Simulation summary

formula	symmetry	case	method	result
InAuSb	F4̄3m	(110)-oriented surface, film thickness 7.1 Å	DFT (r2SCAN)	workfunction 4.54 eV
YSb₄Te₇	P3̄m1	-	rVV10	DOS near EF (about ±0.4 eV) 0.429 states/eV per atom
IrSbS	Pca2₁	(100)-oriented surface, film thickness 12.1 Å	r²SCAN+D3(BJ)	E_vac − E_VBM 5.07 eV
ScHf2Zn9	-	(100) film, about 8 Å thick (on the ordered crystal's own axes)	DFT (r2SCAN)	DOS near EF (about ±0.2 eV) 0.567 states/eV per atom
CoZr₄	Ibam	(110)-oriented surface, film thickness 10.9 Å	DFT (PBEsol)	γ_surf 1.39 J/m^2
SnCdK₂S₄	I4̄2m	(001)-oriented surface, film thickness 6.7 Å	hybrid DFT (HSE06)	γ_surf 0.66 J/m^2
Sr₂Ba₂O₃	Cmm2	-	DFT (r2SCAN)	mean atomic volume 29.1 A^3/atom
Fe₃W₂P	P6₃/mmc	(101̄0)-oriented surface, film thickness 12.3 Å	DFT (PBEsol)	net spin moment 0.37 μ_B/atom